First-principles data

At the HISS level, a (010) slab of Bi₃AsSe₂ in C2/c, No. 15 (film 6.9 angstroms in thickness) (remark: doubtful) shows an average DOS within approximately ±0.2 eV of the Fermi level of 0.281 states/eV per atom. At the PBEsol level, the (110) surface of Sr5Au4Ge in P4/mmm (10.6 Å film) shows an average DOS within approximately ±0.2 eV of the Fermi level of 0.593 states/eV per atom.